crystal & system & functional & remark & result \\
\hline
hydroxylated MgO(111), with 13.1 bridging OH per nm² & surface O atom (bonded to H and 3 Mg, and to O of the adsorbate; donating 2 H bonds to O; 0.2 Å above the adsorbate-free surface's top heavy atom) beside adsorbed atomic O, coverage 1.09 per nm² & r2SCAN on r2SCAN+rVV10 geometries & at best metastable, as a reacted form is lower; less sure, as electrons probably drifted into a level that the hole pulls down & Bader charge on core-ionised O, counting the hole's positive charge -0.65 e \\
cassiterite (SnO2) & Hg_Sn, charge -2 & DFT-r2SCAN & - & O Bader charge (mean of 2 atoms, 2.2 Å from defect centre) -1.22 e; O Bader charge (mean of 4 atoms, 2.3 Å from defect centre) -1.26 e; Sn Bader charge (mean of 2 atoms, 3.2 Å from defect centre) 2.58 e; O Bader charge (mean of 4 atoms, 3.6 Å from defect centre) -1.29 e; Sn Bader charge (mean of 3 atoms, 3.7 Å from defect centre) 2.57 e \\